DFT results

## amorphous phase of In-Ga-Zn-O with 2:1:1 cation stoichiometry, O atom (bonded to 2 In and 1 Ga at 1.87 to 2.17 Å) (the higher in coupling of 2 such), defect-free, quenched sample 7
r2SCAN meta-GGA results
remark: such values missed their lab check; a learned potential made the glass
¹⁷O QCC (C_Q): 5.17 MHz
asymmetry parameter of the nuclear quadrupole interaction: 0.45

## amorphous In-Zn-O with In:Zn = 1:5, Zn atom (bonded to 4 O and 1 H; to 5 O without the defect; 1.92 Å from the defect) at interstitial H (charge -1; as H on metal; nearest metals Zn at 1.7 Å, Zn at 1.9 Å, In at 2.5 Å, Zn at 2.6 Å and Zn at 2.7 Å)
r2SCAN meta-GGA results
remark: not checked against measurements; a learned potential made the glass; usually not the lowest form at this charge; without the cell's charged background, about 0.2 eV higher per unit of positive charge; with the core hole its sign may differ
Zn 1s binding energy shift in the initial-state approximation, relative to the Zn mean in the pristine film: 0.29 eV
Zn 1s binding energy shift without final-state effects, relative to the same atom in the absence of the defect: 0.15 eV

## gas-phase dissociation Rh(MeCp)(CO)2⁺ → Rh(MeCp)(CO) + CO⁺
ωB97M-V//ωB97X-D3(BJ) results
remark: not checked against measurements; a ground state's spin is unsure
E_diss at 0 K: 9.21 eV

## centrosymmetric orthorhombic (Pbcn) HfO2 with Gd dopants on 3.12% and Ta dopants on 3.12% of the metal sites, stress-free, one quasi-random Hf30GdTaO64 cell
r2SCAN+rVV10 results
Q_Bader(Gd), mean: 2.23 e
Q_Bader(Hf), mean: 2.74 e
Q_Bader(Ta), mean: 3.05 e
Q_Bader(O), mean: -1.37 e